bare Si(111), with adatoms and rest atoms (2×2), one impact of a neutral 50 eV Ar atom, incident along the normal, on a line that passes 1.28 Å from Si 1.3 Å below the top and 1.35 Å from Si 1.8 Å below the top, slab at 0 K, depths below the host's highest atom, negative above it / r2SCAN molecular dynamics (remark: one trajectory, not a mean) / projectile–nearest-atom separation at 0.8 fs 3.78 Å / projectile–nearest-atom separation at 5 fs 3.17 Å / projectile–nearest-atom separation at 9.2 fs 2.60 Å / projectile–nearest-atom separation at 13.5 fs 2.07 Å / projectile–nearest-atom separation at 17.9 fs 1.68 Å / projectile–nearest-atom separation at 20.9 fs 1.60 Å
reconstructed β-Si$_3$N$_4$(0001) without any termination, one impact of a neutral 50 eV Ar atom, incident at 30° from the normal, on a line that passes 0.99 Å from N 1.7 Å below the top and 1.98 Å from Si 1.9 Å below the top, slab at 0 K, depths below the host's highest atom, negative above it / r2SCAN molecular dynamics (remark: one trajectory, not a mean) / projectile–nearest-atom separation at 0.8 fs 3.39 Å / projectile–nearest-atom separation at 5 fs 3.00 Å / projectile–nearest-atom separation at 9.2 fs 2.71 Å / projectile–nearest-atom separation at 13.4 fs 2.31 Å / projectile–nearest-atom separation at 17.6 fs 1.83 Å / projectile–nearest-atom separation at 23.1 fs 1.69 Å
clean TiN(100) surface, one impact of a neutral 35 eV Ar atom, incident along the normal, on a line that passes 1.08 Å from N at the top and 1.12 Å from Ti 0.2 Å below the top, slab at 0 K, depths below the host's highest atom, negative above it / r2SCAN molecular dynamics (remark: one trajectory, not a mean) / projectile–nearest-atom separation at 30.2 fs 1.66 Å / projectile–nearest-atom separation at 50.6 fs 2.13 Å / projectile–nearest-atom separation at 104.2 fs 2.55 Å / projectile–nearest-atom separation at 135.1 fs 3.14 Å / projectile–nearest-atom separation at 149.7 fs 3.26 Å / projectile–nearest-atom separation at 178.3 fs 3.74 Å
bare W(110) surface, one impact of a neutral 50 eV Ar atom, incident at 30° from the normal, on a line that passes 0.55 Å from W at the top and 0.63 Å from W 2.1 Å below the top, slab at 0 K, depths below the host's highest atom, negative above it / r2SCAN molecular dynamics (remark: one trajectory, not a mean) / projectile–nearest-atom separation at 0.8 fs 4.31 Å / projectile–nearest-atom separation at 5 fs 3.88 Å / projectile–nearest-atom separation at 9.2 fs 3.35 Å / projectile–nearest-atom separation at 13.4 fs 2.71 Å / projectile–nearest-atom separation at 17.6 fs 2.08 Å / projectile–nearest-atom separation at 22.2 fs 1.50 Å